Computed values

With r2SCAN-D4/SMD//B3LYP-D4 with no outer waters, we obtain for the aqueous equilibrium [Co(NH2OH)2(H2O)4]²⁺ + NH2OH ⇌ [Co(NH2OH)3(H2O)3]²⁺ + H2O (ligand, in any protonation state: hydroxylamine) (remark: the same calculation in ωB97M-V/SMD missed its lab check; the method's mean absolute error on like measurements is 10.1 log units) a log10 K_assoc at T = 25 °C of 2.3.
Calculations on SO4²⁻ binding to [Ti(H2O)6]³⁺ in water to give [Ti(SO4)(H2O)5]⁺ with release of H2O (ligand, in any protonation state: sulfate) with ωB97M-V/SMD//B3LYP-D4 with no outer waters (remark: this method missed its lab check; the method's mean absolute error on like measurements is 9.3 log units) yield a log10 K_assoc at T = 25 °C of 16.8 and a ΔG° of reaction at 25 °C of -95.7 kJ/mol.
Calculations on the ligand substitution reaction [Fe(C6H5N3)(H2O)5]³⁺ + C6H5N3 → [Fe(C6H5N3)2(H2O)4]³⁺ + H2O in water (ligand, in any protonation state: benzotriazole) with r2SCAN-D4/SMD//B3LYP-D4 with no outer waters (remark: the same calculation in ωB97M-V/SMD missed its lab check; the method's mean absolute error on like measurements is 10.1 log units) yield a log10 K_assoc at T = 25 °C of 2.2.
Calculations on the ligand substitution [Ce(H3SiO4)(H2O)7]²⁺ + H3SiO4⁻ ⇄ [Ce(H3SiO4)2(H2O)6]⁺ + H2O in aqueous medium (ligand, in any protonation state: silicate) with ωB97M-V/C-PCM//B3LYP-D4 with no outer waters (remark: the same calculation in ωB97M-V/SMD missed its lab check) yield a log10 K_assoc at T = 25 °C of 15.9.
With PBE0-D3(BJ)/SMD//B3LYP-D4 with no outer waters, we obtain for HPO4²⁻ binding to [Mo(H2O)6]³⁺ in water to give [Mo(HPO4)(H2O)5]⁺ with release of H2O (ligand, in any protonation state: phosphate) (remark: the same calculation in ωB97M-V/SMD missed its lab check; the method's mean absolute error on like measurements is 10.0 log units) a log10 K_assoc at T = 25 °C of 25.3.
Calculations on the ligand substitution reaction [Rh(NH3)5(H2O)]³⁺ + NH3 → [Rh(NH3)6]³⁺ + H2O in water with ωB97M-V/SMD//B3LYP-D4 with 12 explicit outer waters (remark: this method missed its lab check; the method's mean absolute error on like measurements is 2.5 log units) yield a log10 K_assoc at T = 25 °C of 6.6 and a ΔG° of reaction at 25 °C of -37.4 kJ/mol.
With r2SCAN-D4/SMD//B3LYP-D4 with no outer waters, we obtain for the aqueous-phase complex formation equilibrium [Rh(H2O)6]³⁺ + C2H3O2⁻ ⇄ [Rh(C2H3O2)(H2O)5]²⁺ + H2O (ligand, in any protonation state: acetate) (remark: the same calculation in ωB97M-V/SMD missed its lab check; the method's mean absolute error on like measurements is 10.1 log units) a log10 K_assoc at T = 25 °C of 19.8.
With ωB97M-V/C-PCM//B3LYP-D4 with no outer waters, we obtain for the aqueous equilibrium [GeF2(H2O)] + F⁻ ⇌ [GeF3]⁻ + H2O (remark: the same calculation in ωB97M-V/SMD missed its lab check) a log10 K_assoc at T = 25 °C of 20.8.
With PBE0-D3(BJ)/SMD//B3LYP-D4 with no outer waters, we obtain for the ligand substitution [Ba(H2O)9]²⁺ + C3H2O4²⁻ ⇄ [Ba(C3H2O4)(H2O)8]⁰ + H2O in aqueous medium (ligand, in any protonation state: malonate) (remark: the same calculation in ωB97M-V/SMD missed its lab check; the method's mean absolute error on like measurements is 10.0 log units) a log10 K_assoc at T = 25 °C of 4.9.
With ωB97M-V/SMD//B3LYP-D4 with 12 explicit outer waters, we obtain for the aqueous complexation reaction [NiBr(H2O)5]⁺ + Br⁻ = [NiBr2(H2O)4]⁰ + H2O (remark: this method missed its lab check; the method's mean absolute error on like measurements is 2.5 log units) a log10 K_assoc at T = 25 °C of -2.2 and a ΔG° of reaction at 25 °C of 12.4 kJ/mol.